Calculated properties

Task: estimate the PBEsol result for W2YCsO8 [P-3m1, No. 164].
Answer: lowest zone-center optical phonon frequency (negative if imaginary) 34.69 cm⁻¹, average high-frequency dielectric constant 2.823, directionally averaged long-wavelength refractive index 1.680 and Δn (n_e − n_o) -0.046

Task: estimate the PBEsol result for BiInLi2Te4 [P2/m, No. 10].
Answer: V/N 27.3 Å³/atom